Ca1 F6 Mg1 Rb2 (space group No. 225) was studied in PET-MAD-S 1.6+D3(BJ) (machine-learned potential), where its bulk modulus B0 equals 66 GPa.
Within PBE, Ba1 Ce1 F2 O2 (space group No. 160) is found to have a bulk modulus B0 of 91 GPa.
SnGeTi2O8 (space group Pmmm) was studied in rigid-ion Morse (force field), where its bulk modulus B0 equals 237 GPa.
Within rigid-ion Morse (force field), Ge4 O16 Si2 Sn1 Ti1 (space group No. 25) is found to have a bulk modulus B0 of 269 GPa.
Within PBE, Al4 Cu1 Pt1 (space group No. 123) is found to have a bulk modulus B0 of 108 GPa.
K1 Se2 Ti1 (space group No. 160) was studied in MACE-MPA-0 (machine-learned potential), where its bulk modulus B0 equals 42 GPa.
Co2 Cu1 (space group No. 139) was studied in EAM (force field), where its bulk modulus B0 equals 154 GPa.
Measurements on Sn3N4 (γ, spinel, Fd-3m) find a bulk modulus of 149 GPa (equation of state). Within SevenNet-0 (machine-learned potential), β-tritin tetranitride is found to have a bulk modulus B0 of 103 GPa.
Ca2Ti2MnO8 (space group C2/m) was studied in PBEsol, where its bulk modulus B0 equals 137 GPa.
Cd3 Cu1 Th8 (space group No. 89) was studied in SevenNet-0 (machine-learned potential), where its bulk modulus B0 equals 72 GPa.
Cs2CrS2 (space group Ibam) was studied in PET-OMat-S (machine-learned potential), where its bulk modulus B0 equals 18 GPa.
Co1 Ir1 Si2 (space group No. 4) was studied in PET-OMat-S (machine-learned potential), where its bulk modulus B0 equals 234 GPa.
Within MACE-MPA-0 (machine-learned potential), ordered Y₂Hf₀.₅Zr₀.₅SiO₇ (space group No. 8) is found to have a bulk modulus B0 of 103 GPa.
NaCoOTe (space group R3m) was studied in SevenNet-l3i5 (machine-learned potential), where its bulk modulus B0 equals 52 GPa.
In6SbAs2P3 (space group P31m) was studied in r²SCAN+rVV10, where its bulk modulus B0 equals 62 GPa.
Within PBE, ScInSiGeO7 (space group P1) is found to have a bulk modulus B0 of 139 GPa.
Within PBE, ordered W₀.₅Mo₀.₅N (space group No. 58) is found to have a bulk modulus B0 of 367 GPa.
Experiment gives HfB2 (P6/mmm) a bulk modulus of 222 GPa. AlB2-type hafnium diboride was studied in r2SCAN, where its bulk modulus B0 equals 262 GPa.
Sc2AsPO8 (space group I-4m2) was studied in PBEsol, where its bulk modulus B0 equals 160 GPa.
Within MEAM (force field), Co3Ni2 (space group C2/m) is found to have a bulk modulus B0 of 201 GPa.
Within rev-vdW-DF2, ordered W₀.₅Mo₀.₅Te₂ (space group No. 187) is found to have a bulk modulus B0 of 40 GPa.
Within PBEsol, Ag1 Ca2 Zn1 (space group No. 38) is found to have a bulk modulus B0 of 37 GPa.
Within PET-MAD-S 1.6 (machine-learned potential), ordered Li₂GeSe₂.₅S₀.₅ (space group No. 1) is found to have a bulk modulus B0 of 31 GPa.
Within MACE-MPA-0 (machine-learned potential), Co1 Fe2 Ni1 (space group No. 123) is found to have a bulk modulus B0 of 181 GPa.